Simulation summary

We ran r2SCAN+U on CrZnMg14O16 (Pmmm) and found that its single-crystal elastic constant C11 is 289 GPa, its single-crystal elastic constant C12 is 109 GPa, its single-crystal elastic constant C13 is 113 GPa, its single-crystal elastic constant C22 is 320 GPa, its single-crystal elastic constant C23 is 95.2 GPa and its single-crystal elastic constant C33 is 269 GPa.
When C14H14F2N2NiO10S2 (P-1) is calculated with r2SCAN+rVV10, the average N Bader charge is -1.50 e, the average H Bader charge is 0.42 e, the average Ni Bader charge is 1.34 e, the average C Bader charge is 0.27 e, the average O Bader charge is -1.28 e and the average S Bader charge is 3.14 e.
When Ti8BaO16 (C2/c) is calculated with r2SCAN+U, the single-crystal elastic constant C11 is 160 GPa, the single-crystal elastic constant C12 is 74.6 GPa, the single-crystal elastic constant C13 is 137 GPa, the single-crystal elastic constant C22 is 293 GPa, the single-crystal elastic constant C23 is 101 GPa and the single-crystal elastic constant C33 is 191 GPa.
When Sc4BiTe3 (Cmmm) is calculated with r2SCAN+rVV10, the real part of the dielectric function at 633 nm is 3.9 and the imaginary part of the dielectric function at 633 nm is 6.7.
We ran r2SCAN+rVV10 on ThCaCs2S4 (P2/m) and found that its S 3p-band center vs. VBM (occupied states) is -1.23 eV.
When ordered ScBr0.5Cl1.5 (C2/m) is calculated with r2SCAN+rVV10, the density-of-states mass md* for holes is 4.5 m0, the valence band effective density of states Nv at 300 K is 2.4e+20 cm^-3 and the energy separation to the next valence band of the same spin is 0.07 eV.
When BaPt2Cu3 (P6/mmm) is calculated with r²SCAN, the average Ba Bader charge is 1.27 e, the average Pt Bader charge is -0.79 e and the average Cu Bader charge is 0.11 e.
We ran r2SCAN+rVV10 on Nd12C6I17 (C2/c) and found that its average volume per atom is 33.4 A^3/atom.
When Re2LaSi2 (Imma) is calculated with r²SCAN, the single-crystal elastic constant C11 is 294 GPa, the single-crystal elastic constant C12 is 86.1 GPa, the single-crystal elastic constant C13 is 90.0 GPa, the single-crystal elastic constant C22 is 303 GPa, the single-crystal elastic constant C23 is 86.0 GPa and the single-crystal elastic constant C33 is 231 GPa.
We ran r²SCAN on Y2Co3Si (R-3m) and found that its on-site magnetic moment m_Y is -0.19 μB and its on-site magnetic moment m_Co is 1.28 μB.
When Zn2Rh5Nb (I4/mmm) is calculated with r²SCAN, the bulk modulus K is 227 GPa.
When Sn5Mg4Ca (P4/mmm) is calculated with r²SCAN, the DOS at the Fermi level (SOC included) is 0.45 per eV per atom.
We ran r2SCAN shifted to the HSE06 gap on BaCN2 (Pnma) and found that its refractive index for 589 nm light polarised parallel to the a-axis is 1.76, its index of refraction for b-polarized light (589 nm) is 1.66 and its real part of the refractive index for E ∥ c at 589 nm is 2.12.
We ran HSE on Ca2Bi (I4/mmm) and found that its computed energy band gap is 0.46 eV.
We ran HSE on Mn3NiY4O12 (P-1) and found that its maximum absolute site-projected moment within Mn spheres is 3.33 μB and its maximum absolute site-projected moment within Ni spheres is 1.68 μB.
We ran r²SCAN on the 155Gd nuclear gamma resonance (NGR) spectrum of BeGdRbF6 (P21/m) and found that its Gd IS (vs. SmPd3 source) is 0.61 mm/s, its electric quadrupole interaction parameter eQV_zz for gadolinium is 3.47 mm/s, its zz component of the Gd electric-field-gradient tensor in its principal axis system is 7.87 ×10²¹ V/m² and its EFG asymmetry parameter η at the Gd site is 0.63.
When La8P3Se4S (R-3m) is calculated with r2SCAN+rVV10, the position of the reflectivity dip is 680 nm and the reflectance R(λ_dip) is 5 %.
When AgMgCe (P-62m) is calculated with r²SCAN, the rigidity modulus is 17.0 GPa, the modulus of elasticity in tension is 45.9 GPa, the Poisson ratio (ν) is 0.35, the volumetric mass density is 5.89 g/cm³, the bulk modulus is 49.6 GPa and the universal elastic anisotropy index is 1.2.
When ZnTl3K3F8 (R-3m) is calculated with r2SCAN shifted to the HSE06 gap, the index of refraction at 589 nm for light polarized perpendicular to the c-axis is 1.72 and the real part of the refractive index for E ∥ c at 589 nm is 1.68.
When HfTe6Cl6 (Pbcm) is calculated with r2SCAN + spin-orbit coupling, the SOC-induced valence-band spin splitting is 0.00 meV, the valence-band spin-splitting coefficient α is 0.00 eV Å, the spin splitting ΔCB is 0.00 meV and the conduction-band spin-splitting coefficient α is 0.00 eV Å.
When Li3Pd4Sb (I4/mmm) is calculated with r²SCAN, the unscreened Drude ħω_p is 5.32 eV, the minimum unscreened plasma energy over polarizations is 4.95 eV, the −Re(ε)/Im(ε) at a wavelength of 633 nm is 0.38, the solar absorptance αs (opaque) is 36 %, the visible light transmission (VLT) through a 10 nm film is 32 % and the spectral width of the hyperbolic regime is 0.00 eV.
We ran r2SCAN+rVV10 on Fr4AtBr3 (Cmmm) and found that its E_form is -1.82 eV atom⁻¹.
When Ba5Sb2P (C2/c) is calculated with r2SCAN+rVV10, the DOS at the Fermi level (SOC included) is 0.04 per eV per atom.
We ran r2SCAN+rVV10 on C8H12MnN10O2 (Cc) and found that its energy above hull (E_hull) is 203 meV atom⁻¹, its cohesive energy per atom is 4.65 eV atom⁻¹ and its volumetric mass density is 1.74 g/cm³.
When Li2Mg2S3O12 (Pbcn) is calculated with r²SCAN, the number of 3p electrons per sulfur atom in filled states is 1.2, the S 3p-band center vs. VBM (occupied states) is -6.30 eV, the number of 2p electrons per oxygen atom in filled states is 5.0 and the O 2p-band center vs. VBM (occupied states) is -2.99 eV.
We ran HSE on MnNaAs2O7 (C2) and found that its maximum absolute site-projected moment within Mn spheres is 3.34 μB.
When LaC (C2/m) is calculated with r2SCAN+rVV10, the resistivity–mean free path product along the worst axis is 32.3 ×10⁻¹⁶ Ω m².
We ran r²SCAN on ThCs2F6 (Immm) and found that its zz component of the Cs electric-field-gradient tensor in its principal axis system is -7.40 ×10²¹ V/m², its EFG asymmetry parameter η at the Cs site is 0.24, its size of the Cs NMR quadrupolar coupling CQ is 0.614 MHz, its position of the highest-frequency peak in the cesium NQR spectrum is 0.131 MHz, its zz component of the Th electric-field-gradient tensor in its principal axis system is -25.1 ×10²¹ V/m² and its EFG asymmetry parameter η at the Th site is 0.99.
When α-NaOH (Cmcm) is calculated with r2SCAN+rVV10 shifted to the HSE06 gap, the refractive index for 589 nm light polarised parallel to the a-axis is 1.47, the index of refraction for b-polarized light (589 nm) is 1.53 and the real part of the refractive index for E ∥ c at 589 nm is 1.49. Experimentally, it has a refractive index of 1.457 (orthorhombic, at 589 nm, least principal value) and a refractive index of 1.472 (orthorhombic, at 589 nm, greatest principal value).
When Rh5Y2B4 (Fmmm) is calculated with r²SCAN, the density of electronic states at εF is 0.34 per eV per atom.
When La4As3F (Cmmm) is calculated with r2SCAN+rVV10, the single-crystal elastic constant C11 is 105 GPa, the single-crystal elastic constant C12 is 23.5 GPa, the single-crystal elastic constant C13 is 55.2 GPa, the single-crystal elastic constant C22 is 150 GPa, the single-crystal elastic constant C23 is 29.4 GPa and the single-crystal elastic constant C33 is 115 GPa.
We ran r²SCAN on Sc2Rh3In (P-3m1) and found that its position of the reflectivity dip is 410 nm and its reflectance R(λ_dip) is 36 %.